Simulation summary

Calculations on the recoil ejection of HfF from the surface of rearranged form of bare monoclinic HfO2(001), then modified (O replaced by 2 F: 8.5 per nm²) (kick along the outward normal to the group HfF as a whole, which has 1 Hf-O and 5 Hf-F bonds to the surface and whose Hf lies 1.57 Å below the highest atom, 1.06 nm² cell at 0 K) with r2SCAN (remark: not checked against measurements) yield a frozen-atom removal energy (to take neutral HfF far away with every atom frozen) of 21.46 eV. Calculations on the recoil ejection of N from the surface of N/Cu(110) at a coverage of 11.2 atoms/nm² (kick along the outward normal to the N atom, which has 4 N-Cu bonds to the surface and is outermost, 0.72 nm² cell at 0 K) with PBEsol on r2SCAN geometries (remark: the same calculation in r2SCAN missed its lab check on differences between elements' cohesive energies) yield a frozen-atom removal energy (to take neutral N far away with every atom frozen) of 6.31 eV.